Computed values

[ωB97M-V/C-PCM//B3LYP-D4] aqueous H2O2 oxidation, with HF participating, of the Si–Ge bond in a cluster mimicking SiGe (SiH3-GeH3), 3 additional explicit water molecules, 1 M preassociated etchant, stepwise oxidation (remark: this method missed its lab check; in ωB97M-V/SMD it lies below a neighboring minimum, so is no barrier from that side): ΔG_TS1 vs. isolated reactants (Si–O bond making plus 4 H transfers, T = 25 °C) = 109.5 kJ/mol
[ωB97M-V/C-PCM//B3LYP-D4] Si-H bond cleavage in SiH(GeH3)(OH)-H (SiGe cluster model) by aqueous HF, plus 3 explicit H2O, etchant conc. 1 M, proceeding associatively (remark: this method missed its lab check; in ωB97M-V/SMD it lies below a neighboring minimum, so is no barrier from that side): ΔG_TS1 vs. isolated reactants (Si–F bond making plus 2 H transfers, T = 25 °C) = 61.8 kJ/mol
[ωB97M-V/SMD//B3LYP-D4] Ge–O bond cleavage in Ge(OH)3-OSiH3, a cluster model of oxidized SiGe, via acidic hydrolysis with H3O⁺ in aqueous solution, etchant 1 mol dm⁻³, 1 additional explicit solvent water, associative mechanism (remark: this method missed its lab check; in ωB97M-V/SMD it lies below a neighboring minimum, so is no barrier from that side; with so few waters the separated reactants lie too high, so the etchant seems too reactive): activation free energy ΔG‡ from the isolated reactants to TS1 at 25 °C (H transfer with formation of the Ge-O bond) = 49.0 kJ/mol, G(TS2) − G(separated reactants) for H transfer at 25 °C = 47.2 kJ/mol
[ωB97M-V/SMD//B3LYP-D4] aqueous cleavage of the Si-O bond of Si(CH2Cl)(CH3)2-OSiH3 (a cluster model of a silylated oxide or low-k film) by HF, plus 3 explicit H2O, etchant conc. 1 M, proceeding associatively (remark: this method missed its lab check; in ωB97M-V/SMD it lies below a neighboring minimum, so is no barrier from that side): ΔG_TS1 vs. isolated reactants (Si–F bond making plus 2 H transfers, T = 25 °C) = 98.6 kJ/mol, ΔG(separated reactants → TS2) for Si–O bond cleavage with 2 transfers of H at 25 °C = 95.0 kJ/mol
[DLPNO-CCSD(T)/CBS//B3LYP-D4 plus ωB97M-V/SMD solvation] wet-etch reaction in which aqueous OH⁻ breaks the Si-Si bond of silicon modeled as a SiH(SiH3)F-SiH3 cluster, plus 3 explicit H2O, etchant conc. 1 M, proceeding associatively (remark: this method missed its lab check): ΔG_TS1 vs. isolated reactants (Si–O bond making plus 2 H transfers, T = 25 °C) = 39.2 kJ/mol
[LC-ωPBE-D3(BJ)/SMD//B3LYP-D4] aqueous cleavage of the Si-N bond of Si(SiH3)3-NHSiH3 (a cluster model of silicon-rich nitride) by acid hydrolysis with H3O⁺, plus 3 explicit H2O, etchant conc. 1 M, proceeding associatively (remark: this method missed its lab check; no saddle was found, so a constrained structure stands in for it): free energy of the Si–O bond-forming transition state TS1 relative to the isolated reactants at 25 °C = 38.4 kJ/mol
[LC-ωPBE-D3(BJ)/SMD//B3LYP-D4] aqueous OH⁻ attack on the Si-H bond of Si(SiH3)(OH)2-H, a cluster model of silicon, in the presence of N(CH3)4⁺, microsolvated by 3 additional H2O, c(preassociated etchant) = 1 mol/L, associative path (remark: this method missed its lab check; no saddle was found, so a constrained structure stands in for it): free energy of the Si–O bond-forming transition state TS1 relative to the isolated reactants at 25 °C = 29.5 kJ/mol
[PBE0-D3(BJ)/SMD//B3LYP-D4] the aqueous cleavage of the Si-O bond of SiF3-OSiH3 (a cluster model of SiO2) by F⁻, 6 further explicit waters, etchant at 1 mol/L, associative path (remark: this method missed its lab check; no saddle was found, so a constrained structure stands in for it): free energy of the Si–F bond-forming transition state TS1 relative to the isolated reactants at 25 °C = 21.8 kJ/mol